formula  symmetry  system  theory  result
LaAlTeO6  P-31c  -  r²SCAN+rVV10  shear modulus of elasticity 67 GPa; modulus of elasticity 174 GPa
ordered Cd0.8Zn0.2O  I4/m  F atom occupying an O lattice site  derived from HSE06, and from a hydrogen-like model (on r²SCAN+rVV10's band mass), and from the study of a defect (r²SCAN+rVV10, against HSE06's band edges)  ionised-donor formation energy ΔEf at the CB minimum -0.89 eV